First-principles data

vanadium aluminium carbide in #194, Si diffusion via vacancies, substitutional on the Al site, paired with V_Al by r2SCAN → magnetic moment of the silicon atom in the minimum-energy configuration 0.0 μ_B, ΔV_rel (ground state) -4.8 Å3, minimum Si-V distance in the ground state 2.64 angstrom, minimum Si-Al distance in the ground state 2.81 angstrom
single adatom of Cu on the Mo(110) substrate capped with one pseudomorphic Nb layer by r2SCAN+rVV10 (remark: not checked against measurements; the added element's arrangement is assumed) → hopping diffusion barrier E_hop along the lowest-barrier direction 0.251 eV
AlCl3 adsorbed on α-cristobalite SiO2(101) with 4.9 NH2 per nm², coverage 0.61 per nm², intact by RPBE-D3//r2SCAN+rVV10 (remark: not checked against measurements; counts from the monomer, though the vapour can be largely dimers; the surface is metastable, as it has a lower form) → adsorption energy, negative when adsorption is favourable -2.15 eV
D03 Cu3Al by r2SCAN (remark: not checked against measurements; the lattice has imaginary phonons at 295 K in one or more functionals) → Sharvin conductance per unit area through the (001) plane 1.03 ×10¹⁵ S/m², Sharvin conductance per unit area through the (110) plane 1.02 ×10¹⁵ S/m², Sharvin conductance per unit area through the (111) plane 1.08 ×10¹⁵ S/m², average Sharvin conductance per unit area over all plane orientations 1.05 ×10¹⁵ S/m²
antipolar o-ZrO2 (Pbca) with 3.12% of cation sites occupied by In and 3.12% by Ta, zero pressure, one Zr30InTaO64 SQS by r2SCAN+rVV10 → mean In charge state from Bader partitioning, positive for electron loss 2.04 e, mean Zr charge state from Bader partitioning, positive for electron loss 2.69 e, mean Ta charge state from Bader partitioning, positive for electron loss 3.04 e, mean O charge state from Bader partitioning, positive for electron loss -1.34 e
HfO2/SiO2 on Si0.75Ge0.25(001) strained to Si, Si atom (bonded to 1 H at 1.60 Å and 3 Si at 2.34 to 2.36 Å; bonded to the added H; 7.5 Å into the Si0.75Ge0.25 from the Si0.75Ge0.25/SiO2 interface at the channel's lower face) at interstitial H (charge +1; 6.6 Å into the Si0.75Ge0.25 from the Si0.75Ge0.25/SiO2 interface at the channel's lower face) in a stack by HSE06 (remark: one small model of the interface; the alloy is an ordered stand-in) → q_IAO(Si) in the ground state 0.23 e
gas-phase reaction SnH3(SMe) → SnH2 + MeSH by PBE0-D3(BJ) (remark: not checked against measurements) → one-step activation enthalpy at 298 K 162.7 kJ mol⁻¹, one-step activation entropy at 298 K and 1 bar 0 J/(mol K)
diamond cubic Si in Fd-3m, Au on Si's site next to interstitial C, charge 0, spin 3/2, about Cs symmetry, nucleus: Si with 1 C at 1.83 Å, 3 Si at 2.32 to 2.50 Å and 1 Au at 2.48 Å, 1.83 Å from the atom with the most spin by PBEsol on HSE06 geometries (remark: a state with opposed spins is lower; the ground state is unsure; not a gapped ground state in this method; the isotropic part lacks core polarization) → isotropic hyperfine constant a(²⁹Si) 5.21 MHz, ²⁹Si dipolar hyperfine coupling T (A∥ = a_iso + 2T) -4.37 MHz
Zr4Al3 in #191, migration of a lattice Zr atom into a neighboring V_Zr site, Zr(2e) → equivalent Zr(2e), d = 2.58 Å, jump vector (0, 0, 0.48) in units of a, b, c by PBEsol + a wind-force scattering model (remark: the same calculation in r2SCAN missed its lab check; the scattering model may not suit this case; not relaxed in its magnetic state; its sign is often wrong in transition metals) → wind effective valence times resistivity, K, with the current parallel to the atomic jump (negative sign for a wind force along the electron flow) 334 micro-ohm cm
InGaZnO4 in P2/m, Sn on In's site next to Zn on Ga's site, with its cations ordered, in its lowest form at each charge by HSE06 (remark: not checked against measurements) → defect relaxation volume in charge state +1 at EF = E_VBM 4.2 Å3, relaxation volume in charge state +1 with the Fermi level at the conduction band minimum 7.9 Å3
single cobalt adatom on the (100) surface of copper with quarter-monolayer iodine coverage by transition-state theory on RPBE with r2SCAN+rVV10's prefactor (remark: not checked against measurements; the added element's arrangement is assumed) → jump rate per path along the easiest diffusion direction at 25 °C 2400 s⁻¹, jump rate per path along the easiest diffusion direction at 100 °C 170000 s⁻¹, jump rate per path along the easiest diffusion direction at 250 °C 2.1e+07 s⁻¹, jump rate per path along the easiest diffusion direction at 400 °C 3.1e+08 s⁻¹
electron-induced dipolar dissociation of gaseous SnF(OH)3 into SnF(OH)2⁺ and OH⁻ by CCSD(T)//ωB97X-D3(BJ) (remark: not checked against measurements) → 0 K thermochemical threshold energy 10.71 eV